A freestanding sheet of GaGeSe in R-3m (1 layer thick) was studied in PBEsol+D3(BJ), where its CBM depth below vacuum equals 4.43 eV.

the (001) TiLiSi2O6 pyroxene surface (d_slab = 5.0 Å) was studied in r²SCAN, where its CBM depth below vacuum equals 4.49 eV.

A freestanding sheet of Li2TeI6 was studied in HISS, where its CBM depth below vacuum equals 4.07 eV.

the (100) SnAg2BeS4 surface in I-42m (d_slab = 13.1 Å) was studied in r²SCAN, where its CBM depth below vacuum equals 4.52 eV.